HSE06@PBE predicts that trigonal Te (P3_121) has a calculated E_gap of 0.69 eV. In the lab, it shows a band gap of 0.33 eV (hexagonal).

DFT-LDA gives trigonal Ga2AlPAs2 (P3m1) (-1.5% (11-20) biaxial strain) a V/N of 21.0 Å³ per atom.